{"compound": "wolframite-type scandium orthotantalate", "space_group": "P2/c, #13", "system": "(001) surface plane, film 7.7 angstroms in thickness", "method": "RPBE", "EA [eV]": 3.19}
{"compound": "rock salt magnesium selenide", "space_group": "Fm3̄m, #225", "system": "(001) surface plane, film 8.2 angstroms in thickness", "method": "rSCAN", "EA [eV]": 3.23}
{"compound": "ZrSSe", "space_group": "P6₃mc, #186", "system": "two-dimensional crystal, number of layers: 2", "method": "RPBE", "remark": "doubtful", "EA [eV]": 5.61}
{"compound": "Al₅NP₄", "space_group": "Imm2, #44", "system": "(100) surface plane, film 3.7 angstroms in thickness", "method": "DFT-PBE", "EA [eV]": 3.79}
{"compound": "ScAlO3", "space_group": "R3c", "system": "(11-20) surface, 10.1 Å film", "method": "DFT-PBEsol", "EA [eV]": 2.79}
{"compound": "Ge₂TeSe", "space_group": "Pmc2₁, #26", "system": "two-dimensional crystal, 1-layer", "method": "rev-vdW-DF2", "EA [eV]": 3.68}
{"compound": "InGaAsSb", "space_group": "R3m, #160", "system": "(112̄0) surface plane, film 8.8 angstroms in thickness", "method": "DFT-PBE", "EA [eV]": 3.96}
{"compound": "bismuth oxytelluride", "space_group": "I4/mmm, #139", "system": "(101) surface plane, film 11.5 angstroms in thickness", "method": "PBE+D3(BJ)", "EA [eV]": 3.39}